Relaxed structures from a DFT study of N on C's site near the interface of SiO2 on the polar faces of 4H-SiC

They can include metastable forms and reference structures, such as a clean host or a free molecule. Learned potentials proposed many of the starting structures, and made any amorphous part.

A periodic cell (C181H16NO126Si240, net moment 1 μB), relaxed in HSE06:
564
Lattice="10.6704 11.089 0 -11.524 11.089 0 -0.8096 0.6209 25.9901" pbc="T T T"
C 4.054 4.634 0.511
C 3.629 15.726 0.512
C -7.933 7.629 0.636
C 3.164 7.626 0.637
C 0.967 5.303 0.735
C -4.945 6.867 0.712
C 6.151 6.864 0.713
C -2.825 9.035 0.716
C 8.27 9.033 0.714
C -3.564 12.14 0.746
C 7.535 12.138 0.744
C -6.59 12.722 0.661
C 4.506 12.726 0.66
C 0.54 16.392 0.734
C 1.885 2.384 0.776
C -1.084 3.055 0.805
C -1.914 6.073 0.814
C 0.181 8.294 0.817
C -5.794 9.821 0.794
C 5.302 9.82 0.795
C -8.782 10.565 0.774
C 2.315 10.565 0.774
C -0.675 11.207 0.783
C 10.421 11.205 0.781
C 1.457 13.474 0.774
C -1.514 14.145 0.804
C -4.496 14.982 0.792
C 6.604 14.983 0.788
C -2.343 17.159 0.819
C -0.247 19.382 0.817
Si 2.749 5.854 1.181
Si -7.898 13.988 1.245
Si 3.198 13.991 1.243
Si 2.322 16.945 1.179
Si -6.225 8.09 1.341
Si 4.872 8.089 1.342
Si -4.066 10.331 1.283
Si 7.031 10.329 1.283
Si -5.793 16.22 1.303
Si 5.307 16.222 1.3
Si 0.606 3.583 1.4
Si -2.361 4.325 1.399
Si -0.227 6.589 1.447
Si -3.246 7.326 1.358
Si 1.893 8.823 1.355
Si -1.117 9.504 1.39
Si -7.065 11.046 1.375
Si 4.032 11.047 1.374
Si -10.067 11.754 1.395
Si 1.03 11.755 1.395
Si -4.93 13.268 1.366
Si 6.169 13.269 1.36
Si 0.177 14.672 1.397
Si -2.791 15.412 1.404
Si -0.656 17.677 1.448
Si -3.675 18.413 1.36
Si 1.465 19.912 1.355
Si -1.546 20.592 1.389
Si -1.894 12.458 1.512
Si 9.204 12.457 1.511
C 2.751 5.847 3.133
C 2.322 16.938 3.129
C -3.222 7.325 3.239
C -6.221 8.078 3.223
C 4.876 8.076 3.225
C 1.906 8.81 3.241
C -4.064 10.318 3.2
C 7.033 10.317 3.2
C -4.931 13.245 3.249
C 6.168 13.245 3.243
C -7.903 13.991 3.171
C 3.193 13.993 3.168
C -5.799 16.205 3.204
C 5.3 16.206 3.199
C -3.651 18.412 3.242
C 1.477 19.899 3.24
C 0.62 3.614 3.274
C -2.361 4.364 3.269
C -0.22 6.577 3.298
C -1.097 9.526 3.269
C -7.063 11.04 3.252
C 4.034 11.041 3.25
C -10.056 11.761 3.272
C 1.041 11.762 3.271
C -1.923 12.482 3.345
C 9.175 12.481 3.343
C 0.19 14.702 3.272
C -2.791 15.451 3.274
C -0.65 17.665 3.299
C -1.527 20.614 3.269
Si 2.342 4.13 3.829
Si 4.447 6.346 3.832
Si -4.507 8.577 3.839
Si 6.589 8.576 3.842
Si 4.882 14.483 3.843
Si 1.913 15.221 3.823
Si 4.02 17.436 3.825
Si 0.211 1.9 3.929
Si -0.651 4.85 3.898
Si -3.66 5.601 3.856
Si 1.498 7.077 3.858
Si -1.516 7.809 3.894
Si -7.492 9.312 3.871
Si 3.607 9.312 3.872
Si 0.619 10.03 3.888
Si -2.372 10.755 3.907
Si 8.724 10.755 3.906
Si -5.354 11.523 3.87
Si 5.744 11.523 3.866
Si -8.34 12.273 3.864
Si 2.758 12.273 3.862
Si -0.216 12.989 3.929
Si -3.227 13.727 3.899
Si 7.873 13.729 3.892
Si -6.216 14.481 3.852
Si -1.081 15.938 3.899
Si -4.089 16.688 3.862
Si 1.069 18.166 3.856
Si -1.946 18.897 3.895
Si 0.19 21.119 3.887
C 2.346 4.132 5.739
C -3.654 5.603 5.745
C 4.454 6.35 5.735
C -4.507 8.573 5.737
C 6.589 8.571 5.741
C 4.887 14.478 5.74
C 1.915 15.224 5.73
C 4.026 17.44 5.726
C 1.065 18.169 5.749
C 0.202 1.903 5.8
C -0.651 4.857 5.773
C 1.498 7.08 5.753
C -1.51 7.814 5.774
C -7.491 9.31 5.763
C 3.609 9.311 5.765
C 0.625 10.035 5.781
C -2.371 10.76 5.785
C 8.722 10.76 5.785
C -5.353 11.512 5.76
C 5.744 11.513 5.755
C -8.339 12.268 5.765
C 2.759 12.269 5.761
C -0.224 12.991 5.801
C -3.226 13.726 5.777
C 7.874 13.729 5.768
C -6.21 14.476 5.751
C -1.082 15.944 5.775
C -4.083 16.69 5.752
C -1.942 18.902 5.776
C 0.193 21.124 5.779
Si 0.643 3.635 6.383
Si -2.366 4.369 6.37
Si 2.765 5.85 6.389
Si -0.212 6.586 6.374
Si -3.231 7.335 6.361
Si -6.212 8.074 6.37
Si 4.885 8.073 6.378
Si -9.19 8.804 6.391
Si 1.912 8.804 6.396
Si -1.083 9.537 6.403
Si -4.08 10.283 6.399
Si 7.013 10.283 6.4
Si -7.059 11.032 6.393
Si 4.039 11.033 6.391
Si -10.041 11.763 6.406
Si 1.059 11.763 6.407
Si -1.943 12.489 6.389
Si 9.153 12.49 6.385
Si -4.937 13.232 6.383
Si 6.164 13.236 6.368
Si -7.909 13.987 6.392
Si 3.185 13.993 6.377
Si 0.215 14.725 6.381
Si -2.797 15.456 6.378
Si -5.794 16.206 6.368
Si 5.303 16.209 6.355
Si 2.336 16.941 6.38
Si -0.644 17.673 6.373
Si -3.662 18.422 6.368
Si -1.515 20.626 6.402
C -2.359 4.369 8.244
C -5.368 5.125 8.235
C -0.204 6.592 8.248
C -3.231 7.343 8.234
C 6.165 13.231 8.243
C -0.639 17.679 8.248
C -3.664 18.428 8.243
C 0.649 3.635 8.258
C 2.764 5.848 8.286
C -6.208 8.074 8.263
C 4.888 8.073 8.275
C -9.19 8.805 8.28
C 1.916 8.806 8.287
C -1.078 9.542 8.286
C -4.078 10.288 8.288
C 7.012 10.287 8.291
C -7.06 11.028 8.288
C 4.04 11.035 8.286
C -10.043 11.765 8.293
C 1.06 11.765 8.296
C -1.942 12.487 8.259
C 9.152 12.487 8.255
C -4.939 13.222 8.264
C -7.907 13.98 8.289
C 3.186 13.993 8.268
C 0.221 14.726 8.257
C -2.791 15.453 8.254
C -5.796 16.209 8.251
C 2.333 16.943 8.275
C -1.513 20.631 8.284
Si -1.053 3.112 8.844
Si -1.927 6.126 8.819
Si -1.48 14.202 8.85
Si -4.53 14.953 8.841
Si 6.572 14.962 8.822
Si -2.361 17.211 8.828
Si 1.057 5.352 8.913
Si -4.929 6.843 8.882
Si -7.906 7.576 8.913
Si 3.193 7.571 8.929
Si 0.209 8.31 8.909
Si -2.794 9.054 8.902
Si -5.784 9.792 8.921
Si 5.307 9.793 8.93
Si -8.763 10.53 8.916
Si 2.342 10.53 8.923
Si -11.76 11.273 8.907
Si -0.658 11.274 8.908
Si -3.643 12.014 8.918
Si 7.449 12.016 8.909
Si -6.637 12.746 8.942
Si 4.464 12.77 8.906
Si -9.611 13.495 8.925
Si 1.489 13.5 8.918
Si -7.487 15.702 8.924
Si 3.61 15.712 8.906
Si 0.628 16.444 8.909
Si -5.361 17.928 8.902
Si -0.228 19.397 8.902
Si -3.228 20.142 8.906
C -1.042 3.097 10.702
C -1.925 6.133 10.664
C -1.464 14.188 10.709
C -4.538 14.941 10.691
C 6.567 14.959 10.669
C -2.362 17.216 10.675
C 1.055 5.343 10.818
C -4.925 6.844 10.776
C -7.901 7.58 10.816
C 3.196 7.563 10.835
C 0.214 8.306 10.8
C -2.79 9.053 10.794
C -5.78 9.792 10.824
C 5.299 9.798 10.845
C -8.766 10.53 10.803
C 2.351 10.532 10.82
C -11.765 11.279 10.796
C -0.657 11.28 10.797
C -3.633 12.017 10.827
C 7.451 12.02 10.818
C 4.468 12.789 10.804
C -9.612 13.5 10.828
C 1.491 13.508 10.821
C -7.482 15.697 10.829
C 3.616 15.72 10.81
C 0.628 16.44 10.816
C -5.364 17.929 10.8
C -0.234 19.391 10.791
C -3.233 20.14 10.798
C -6.636 12.741 10.868
Si -2.355 4.368 11.08
Si -2.788 15.447 11.094
Si -1.511 1.431 11.448
Si -5.319 5.109 11.376
Si -0.248 6.568 11.393
Si -3.207 7.308 11.379
Si -9.2 8.807 11.416
Si -1.071 9.548 11.394
Si -4.067 10.285 11.438
Si 7.015 10.287 11.434
Si 4.045 11.075 11.428
Si -10.051 11.767 11.406
Si 1.057 11.77 11.395
Si 6.187 13.281 11.424
Si -5.751 16.185 11.401
Si 2.34 16.947 11.447
Si -0.685 17.656 11.396
Si -3.646 18.392 11.393
Si -1.515 20.637 11.393
Si 0.605 3.622 11.453
Si 2.765 5.836 11.464
Si -6.191 8.07 11.459
Si 4.885 8.064 11.503
Si 1.922 8.796 11.454
Si -7.07 11.002 11.48
Si -1.923 12.519 11.456
Si -4.91 13.254 11.452
Si -7.918 13.988 11.5
Si 3.184 14.015 11.476
Si 0.184 14.717 11.452
C -2.352 4.347 12.801
C -2.779 15.424 12.816
N 4.102 11.295 13.188
C 1.094 11.751 13.247
C -5.273 5.099 13.254
C -0.288 6.523 13.286
C -3.189 7.275 13.271
C -9.223 8.802 13.288
C 1.888 8.756 13.331
C -1.063 9.56 13.26
C -4.063 10.279 13.325
C 6.976 10.287 13.323
C -10.051 11.763 13.262
C -5.701 16.15 13.283
C 2.359 16.963 13.35
C -0.713 17.623 13.295
C -3.63 18.359 13.285
C -1.525 20.651 13.261
C -1.523 1.452 13.423
C 0.558 3.614 13.401
C 2.777 5.827 13.365
C 4.903 8.012 13.447
C -6.173 8.063 13.399
C -7.072 10.977 13.402
C -1.911 12.538 13.438
C -4.886 13.252 13.382
C 6.209 13.3 13.357
C 3.161 14.04 13.446
C 0.149 14.715 13.402
C -7.936 13.994 13.457
Si -0.901 4.792 13.833
Si -3.451 5.445 13.778
Si -1.491 7.813 13.833
Si -1.323 15.88 13.841
Si -3.883 16.519 13.796
Si -1.936 18.904 13.842
Si -2.736 2.894 13.857
Si -6.539 6.308 13.912
Si 4.543 6.252 13.947
Si 1.41 7.029 13.916
Si -10.49 10.046 13.88
Si 0.645 10.028 13.879
Si -2.35 10.771 13.93
Si 8.702 10.778 13.923
Si 5.716 11.571 13.897
Si 2.782 12.256 13.892
Si -3.152 13.965 13.876
Si 4.93 14.526 13.943
Si 0.993 18.168 13.889
Si 0.217 1.865 13.989
Si 2.244 4.164 14.038
Si -4.424 8.528 13.952
Si 6.639 8.519 13.969
Si -7.541 9.216 14.028
Si -5.344 11.508 13.968
Si -8.364 12.226 13.96
Si -0.159 12.955 13.991
Si -6.165 14.478 13.96
Si 1.825 15.301 14.029
Si 3.51 9.036 14.294
C -2.376 4.411 15.118
C -2.792 15.492 15.133
H 0.835 18.237 15.336
H 1.222 7.011 15.364
O -6.305 6.165 15.54
O -1.546 7.934 15.462
O -10.436 10.206 15.525
O 0.697 10.194 15.519
O 5.5 11.559 15.5
O 2.612 12.035 15.514
O -1.989 19.036 15.472
O 0.418 1.644 15.65
O 4.727 6.063 15.58
O -4.094 8.555 15.582
O 6.982 8.551 15.593
O -7.769 8.935 15.644
O -2.347 10.501 15.559
O 8.708 10.51 15.551
O -5.448 11.5 15.585
O -8.579 12.107 15.589
O 0.094 12.738 15.647
O -6 14.655 15.593
O 5.09 14.727 15.576
O 1.564 15.577 15.646
O 1.979 4.395 15.659
O 3.148 8.442 15.786
Si -2.597 8.989 16.116
Si -3.047 20.088 16.12
H -2.395 4.447 16.203
Si -10.002 11.622 16.217
Si 1.184 11.597 16.186
H -2.807 15.532 16.218
Si -6.383 15.909 16.538
Si 4.755 16.007 16.508
H -0.731 1.727 17.079
Si -8.016 8.237 17.101
Si -5.293 11.805 17.15
Si 5.694 11.776 17.084
H -1.089 12.851 17.084
Si 1.969 16.223 17.083
O 2.011 17.836 17.077
Si 2.342 4.919 17.151
Si 2.933 7.995 17.312
O 6.972 12.737 17.298
O -4.053 12.821 17.324
O 2.294 6.514 17.352
O -7.675 15.494 17.419
O 3.447 15.657 17.389
O -4.835 5.277 17.646
O -2.333 8.912 17.682
O 5.889 10.298 17.733
O -6.622 12.531 17.744
O 4.405 12.523 17.73
O -5.311 16.304 17.673
O -2.785 20.032 17.686
O -6.558 8.161 17.778
O 1.326 11.426 17.783
O -9.877 11.479 17.818
O -1.128 1.489 17.925
O -5.036 10.377 17.883
O -1.478 12.64 17.941
O 4.394 8.047 17.992
O -9.009 9.088 18.054
O 1.932 8.943 18.156
O 1.445 4.261 18.32
Si 8.122 13.175 18.349
O 1.075 15.681 18.317
O -2.451 3.714 18.445
Si -2.9 13.227 18.379
O -2.822 14.851 18.505
Si -5.513 9.024 18.641
Si 5.507 9.007 18.645
O -2.147 6.427 18.678
O -2.598 17.553 18.704
Si -2.692 7.939 18.916
Si -9.611 10.304 18.936
Si 1.46 10.272 18.945
Si -3.156 19.063 18.92
O -4.302 8.029 19.028
O -4.768 19.137 18.998
Si 4.1 13.289 19.128
Si -5.214 5.009 19.239
Si -6.938 13.232 19.174
O 2.545 13.696 19.267
Si -5.675 16.073 19.273
Si -2.403 5.005 19.43
O -8.501 13.554 19.395
O 5.05 14.546 19.375
O -6.04 14.517 19.467
Si -2.849 16.145 19.481
Si 1.446 14.805 19.643
Si 1.864 3.528 19.71
H -6.254 5.904 19.738
O 0.036 10.103 19.673
O -0.35 21.091 19.657
O -3.324 12.527 19.775
O 7.707 12.507 19.764
H -6.734 16.954 19.753
O -6.231 9.462 20.007
O 4.936 9.583 20.027
O -3.861 5.175 20.113
O 2.527 10.593 20.14
O -4.322 16.299 20.132
O -2.015 8.545 20.237
O -8.563 10.626 20.152
O 0.092 14.101 20.177
O -2.495 19.675 20.245
O 0.534 2.818 20.295
O -6.472 12.149 20.264
O 4.499 12.249 20.285
O -1.272 4.754 20.547
O -1.764 15.921 20.649
Si -7.014 10.694 20.671
Si 4.058 10.755 20.676
Si -1.019 9.673 20.816
Si -1.444 20.764 20.801
O 2.377 4.577 20.867
O 1.999 15.747 20.869
Si -0.537 3.521 21.301
O -1.9 10.923 21.338
O 9.234 10.964 21.291
Si -2.856 12.231 21.284
Si 8.208 12.219 21.266
Si -0.95 14.674 21.289
O -1.634 2.44 21.75
O -1.968 13.516 21.737
O 1.053 6.658 21.759
O 0.621 17.781 21.765
O -0.222 8.99 22.052
O -0.684 20.091 22.064
Si 1.623 5.195 22.17
O -6.568 10.633 22.229
O 4.475 10.683 22.238
O -4.188 12.028 22.204
O 6.89 11.98 22.192
Si 1.221 16.329 22.173
O 0.363 4.193 22.492
O -0.019 15.298 22.481
Si 0.207 7.613 22.754
Si -0.236 18.721 22.764
Si -5.479 11.512 23.064
Si 5.6 11.514 23.073
O -1.119 6.783 23.219
O -1.553 17.876 23.226
O 2.518 5.438 23.5
O 2.102 16.578 23.509
O -6.325 12.635 23.829
O 4.798 12.66 23.85
O 1.162 7.902 24.035
O 0.719 19.017 24.043
O -2.273 4.468 24.134
O -2.698 15.553 24.13
O 3.695 14.793 24.244
O -1.333 2.042 24.344
O -6.03 6.002 24.324
O -7.167 8.194 24.287
O 3.935 8.202 24.288
O -4.426 8.253 24.305
O 6.149 10.645 24.306
O -4.925 10.661 24.307
O -1.779 13.124 24.343
O -7.371 14.787 24.254
O -6.469 17.094 24.317
O -4.85 19.336 24.306
O -8.721 10.127 24.353
O 2.363 10.117 24.351
O -2.383 10.378 24.365
O -11.103 11.251 24.356
O -0.005 11.263 24.354
O -8.907 12.685 24.392
O 2.201 12.675 24.386
O -2.825 21.48 24.359
Si -1.505 5.879 24.494
Si -1.936 16.966 24.496
Si -7.852 16.254 24.61
Si 3.248 16.266 24.615
Si -5.786 7.522 24.837
Si 5.31 7.52 24.837
Si -8.663 8.572 24.777
Si 2.436 8.565 24.777
Si -7.443 13.289 24.765
Si 3.653 13.296 24.766
Si -3.782 9.678 24.854
Si 7.307 9.678 24.851
Si -9.604 11.331 24.923
Si 1.494 11.329 24.923
Si -1.469 11.635 24.912
Si 9.628 11.636 24.91
Si -2.299 3.127 25.073
Si -2.736 14.215 25.073
O -0.099 5.668 25.315
O -0.528 16.758 25.314
O -2.536 6.776 25.373
O -4.09 13.243 25.361
O 7.025 13.231 25.359
O -2.97 17.855 25.377
H 0.992 3.013 25.672
H -0.649 8.871 25.713
H -6.634 10.455 25.691
H 4.462 10.451 25.693
H 0.564 14.102 25.67
H -5.276 15.589 25.688
H 5.825 15.591 25.684
H -1.077 19.958 25.713
